Computed values

Calculations on MgZnO2 (P-4m2) (+1.2% biaxial strain in the (100) plane) with rigid-ion Morse (force field) yield an energy relative to the unstrained cell of 2.207 meV/atom and a mean in-plane stress, positive in tension of 2.499 GPa.
Calculations on Al4Se3S (P3m1) (+2.4% biaxial strain in the (0001) plane, other dimensions held) with MACE-MPA-0+D3(BJ) (machine-learned potential) yield an energy relative to the unstrained cell of 10.03 meV/atom and a mean in-plane stress, positive in tension of 2.526 GPa.
Calculations on K2O6WZr (P4/mmm) (biaxially strained by -1.6% in the (100) plane) with PET-MAD-S 1.6 (machine-learned potential) yield an energy relative to the unstrained cell of 8.034 meV/atom and a mean in-plane stress, positive in tension of -6.268 GPa.
With SevenNet-0+D3(BJ) (machine-learned potential), we obtain for YSc3O6 (R3) (+2.4% uniaxial strain along [0001]) an energy relative to the unstrained cell of 3.250 meV/atom and a uniaxial stress, positive in tension of 3.355 GPa.
With PBEsol, we obtain for Cd3In2GeO8 (Cm) (-0.5% biaxial strain in the (001) plane) an energy relative to the unstrained cell of 0.313 meV/atom and a mean in-plane stress, positive in tension of -0.718 GPa.
With GFN1-xTB (tight binding), we obtain for beta-gallium(III) oxide (C2/m) (+1.5% uniaxial strain parallel to [100]) an energy relative to the unstrained cell of 0.820 meV/atom and a uniaxial stress, positive in tension of 1.439 GPa.
Calculations on ZnTiO3 (zinc metatitanate) (Pna2_1) (biaxially strained by +3% in the (001) plane) with PET-OMat-S+D3(BJ) (machine-learned potential) yield an energy relative to the unstrained cell of 14.09 meV/atom and a mean in-plane stress, positive in tension of 6.779 GPa.
With r²SCAN, we obtain for B2 ruthenium monosilicide (under +2.4% shear between [001] and [110]) an energy relative to the unstrained cell of 1.316 meV/atom and a shear stress of 1.644 GPa.